r2SCAN+rVV10 run on zinc-blende GaSb finished: formation energy = -0.21 eV/atom; vs observed: formation enthalpy -43.9 kJ/mol (298 K)
hybrid DFT (HSE06) run on BaTe3O7 (space group P21/c) finished: theoretical least direct gap = 4.45 eV
r2SCAN+rVV10 run on Ag2InGaTe2Se2 (space group C2) finished: largest acousto-optic figure of merit for longitudinal sound = 55.50 10⁻¹⁵ s³/kg, largest Brillouin figure n⁷p²/ρv = 199.7 10⁻⁹ m² s/kg, change of the mean refractive index with pressure = -7.62 10⁻³ per GPa, largest stress-optic coefficient = 67.79 per TPa
PBEsol, with the gap widened to HSE06's run on Ca2GeSe2S2 (space group Ama2) finished: electronic permittivity with the gap widened to HSE06's = 5.6, static permittivity with the gap widened to HSE06's = 13.6
DFT (r2SCAN) run on Th2Cu2Sn (space group P4/mbm), (201)-oriented surface finished: work function = 3.38 eV
r2SCAN+rVV10 run on ZnIn2SnP4 (space group I-4) finished: density = 4.67 g/cm³, energy above competing phases = 3 meV/atom, cohesive energy = 3.38 eV/atom
vdW-DF3-opt2 run on PbPtSe (space group P213) finished: net magnetic moment = 0.00 μB/atom
DFT (r2SCAN) run on U2PtC2 (space group I4/mmm) finished: net magnetic moment = 0.65 μB/atom
Boltzmann equation in r2SCAN+U run on PbCr2SeO8 (space group Cmmm) (remark: without scattering by spins) finished: ratio of the best direction's lattice thermal conductivity to the worst's at 300 K by the Boltzmann equation in r2SCAN+U = 1.51, lattice thermal conductivity in its worst direction at 300 K by the Boltzmann equation in r2SCAN+U = 11.79 W/(m K), mean lattice thermal conductivity in r2SCAN+U at 300 K = 14.8 W/(m K)
r2SCAN0, of the electrons alone, at long wavelengths run on HfB2O5 (space group P21/c) finished: birefringence = 0.020, refractive index = 1.869
Boltzmann equation in PET-MAD, on a structure that the potential relaxed and DFT didn't run on LaSiBO5 (space group P31), temperature: 300 finished: share of the lattice thermal conductivity that is tunnelling between modes at 300 K by the Boltzmann equation in a learned potential = 13.45 %, share of the heat-carrying phonons' scattering that is by four-phonon collisions at 300 K by the Boltzmann equation in a learned potential = 5.0 %, free path beyond which half of the heat is carried at 300 K by the Boltzmann equation in a learned potential = 13.7 nm, lattice thermal conductivity along a at 300 K by the Boltzmann equation in a learned potential = 2.22 W/(m K), lattice thermal conductivity along b at 300 K by the Boltzmann equation in a learned potential = 2.22 W/(m K), lattice thermal conductivity along c at 300 K by the Boltzmann equation in a learned potential = 4.29 W/(m K)
DFT (r2SCAN) run on CaGeN (space group C2/m), (22-1) surface finished: surface energy = 0.52 J/m2
a fit to the RPA's screening (on r2SCAN's bands) run on orthorhombic PrScO3 finished: inverse range of the screening = 1.42 Å⁻¹
r2SCAN+rVV10 run on Sc2AsSe (space group P63/mmc) finished: formation energy = -1.79 eV/atom
HSE06, on the structure from r2SCAN, of the electrons alone, at long wavelengths run on Th2S3-type Ti2O3 (space group Pnma) finished: birefringence in HSE06 = 1.495, refractive index in HSE06 = 3.653
r2SCAN+rVV10 run on LaHg2Te (space group Cmcm) finished: formation energy = -0.99 eV/atom